| crystal | space group | system | functional | density of states within about 0.2 eV of the Fermi level [states/eV per atom] | mean Fermi velocity [10⁵ m/s] | mean in-plane stress, positive in tension [GPa] |
|---|---|---|---|---|---|---|
| tetragonal ordered Hf0.5Ti0.5N | P4/mmm | +3% isotropic strain within the (001) plane | LAK | 0.441 | 6.960 | 15.62 |